We ran r2SCAN with HSE06 band edges on an Ag atom occupying a La lattice site (Ag<sub>La</sub>) in cubic lanthanum oxide [Ia-3] (substitutional on Wyckoff site 24d with 6 oxygen atoms around it at a mean 2.45 Å, each species in equilibrium with its pure element) (remark: not checked against measurements) and found that its formation energy (E<sub>F</sub> = E<sub>g</sub>/2) is 8.92 eV and its ground-state defect charge for E<sub>F</sub> − E<sub>V</sub> = E<sub>g</sub>/2 is -2 e. When W in an interstitial position (W<sub>i</sub>) in Al<sub>8</sub>SbAs<sub>7</sub> [F-43m] (ordered alloy, chemical potentials referenced to the elemental phases) is calculated with r2SCAN with HSE06 band edges (remark: a lower state may be missing; not checked against measurements), the formation energy (E<sub>F</sub> = E<sub>g</sub>/2) is 3.97 eV and the ground-state defect charge for E<sub>F</sub> − E<sub>V</sub> = E<sub>g</sub>/2 is 1 e. We ran r2SCAN with HSE06 band edges on a Ba atom occupying a Zn lattice site (Ba<sub>Zn</sub>) in zinc-blende ZnS [F-43m] (atoms exchanged with reservoirs of the pure elements) (remark: not converged with the cell's size; not checked against measurements) and found that its formation energy (E<sub>F</sub> = E<sub>g</sub>/2) is -0.42 eV and its ground-state defect charge for E<sub>F</sub> − E<sub>V</sub> = E<sub>g</sub>/2 is 0.00 e. We ran rev-vdW-DF2 with HSE06 band edges on Cd on Ce's site in ceria (CeO2) [Fm-3m] (with the pure elements as reservoirs) (remark: not checked against measurements) and found that its formation energy (E<sub>F</sub> = E<sub>g</sub>/2) is 9.29 eV and its ground-state defect charge for E<sub>F</sub> − E<sub>V</sub> = E<sub>g</sub>/2 is -2 e. We ran r2SCAN+rVV10 with HSE06 band edges on interstitial Ti in stibnite Sb2S3 [Pnma] (in the growth that favours it most, with chemical potentials relative to the elements of -3.5 eV for Ti) (remark: a lower state may be missing; not checked against measurements) and found that its formation energy (E<sub>F</sub> = E<sub>g</sub>/2) is 1.63 eV. When a Cd atom occupying a Si lattice site (Cd<sub>Si</sub>) in silicon carbodiimide nitride [Aea2] (atoms exchanged with reservoirs of the pure elements) is calculated with r2SCAN with HSE06 band edges (remark: not converged with the cell's size; not checked against measurements), the formation energy (E<sub>F</sub> = E<sub>g</sub>/2) is 5.15 eV and the ground-state defect charge for E<sub>F</sub> − E<sub>V</sub> = E<sub>g</sub>/2 is -2 e. We ran HSE06 on a Pb atom occupying an Y lattice site (Pb<sub>Y</sub>) in YAl<sub>3</sub>N<sub>4</sub> [Cm] (ordered alloy, chemical potentials referenced to the elemental phases) (remark: a hybrid suits this metal reservoir poorly; not checked against measurements) and found that its formation energy (E<sub>F</sub> = E<sub>g</sub>/2) is 4.47 eV, its ground-state defect charge for E<sub>F</sub> − E<sub>V</sub> = E<sub>g</sub>/2 is 1 e and its formation energy in the +1 charge state with the Fermi level at the valence band maximum is 2.60 eV. We ran r2SCAN with HSE06 band edges on ruthenium replacing dysprosium in dysprosium sesquioxide (Dy2O3) [Ia-3, no. 206] (on the 8a site with 6 O neighbours at a mean 2.28 Å, in the growth that favours it most, with chemical potentials relative to the elements of 0 eV for Ru and -6.49 eV for Dy) (remark: the guest's 4f shell is frozen; not checked against measurements) and found that its formation energy (E<sub>F</sub> = E<sub>g</sub>/2) is 1.42 eV. When a Ba atom occupying an In lattice site (Ba<sub>In</sub>) in InAl<sub>7</sub>N<sub>8</sub> [Cm] (ordered alloy, chemical potentials referenced to the elemental phases) is calculated with HSE06 (remark: not checked against measurements), the formation energy (E<sub>F</sub> = E<sub>g</sub>/2) is 3.83 eV, the ground-state defect charge for E<sub>F</sub> − E<sub>V</sub> = E<sub>g</sub>/2 is -1 e, the formation energy in the +3 charge state with the Fermi level at the valence band maximum is 3.14 eV, the formation energy in the +1 charge state with the Fermi level at the valence band maximum is 3.30 eV, the formation energy in the 0 charge state with the Fermi level at the valence band maximum is 4.34 eV and the formation energy in the -1 charge state with the Fermi level at the valence band maximum is 6.10 eV. When a Sb atom occupying a Se lattice site (Sb<sub>Se</sub>) in MgZnSe<sub>2</sub> [P-4m2] (ordered alloy, chemical potentials referenced to the elemental phases) is calculated with r2SCAN+rVV10 with HSE06 band edges (remark: not checked against measurements), the formation energy (E<sub>F</sub> = E<sub>g</sub>/2) is 3.14 eV and the ground-state defect charge for E<sub>F</sub> − E<sub>V</sub> = E<sub>g</sub>/2 is 0.00 e. We ran r2SCAN with HSE06 band edges on Ce on Sc's site in cubic Sc2O3 [Ia-3] (on the 8a site with 6 O neighbours at a mean 2.12 Å, with the pure elements as reservoirs) (remark: not checked against measurements) and found that its formation energy (E<sub>F</sub> = E<sub>g</sub>/2) is 0.81 eV and its ground-state defect charge for E<sub>F</sub> − E<sub>V</sub> = E<sub>g</sub>/2 is 1 e. When a Sr atom occupying a La lattice site (Sr<sub>La</sub>) in rhombohedral perovskite lanthanum aluminate (atoms exchanged with reservoirs of the pure elements) is calculated with HSE06 (remark: a lower state may be missing; a hybrid suits this metal reservoir poorly; not checked against measurements), the formation energy (E<sub>F</sub> = E<sub>g</sub>/2) is 1.97 eV, the ground-state defect charge for E<sub>F</sub> − E<sub>V</sub> = E<sub>g</sub>/2 is -1 e and the formation energy in the -1 charge state with the Fermi level at the valence band maximum is 4.71 eV.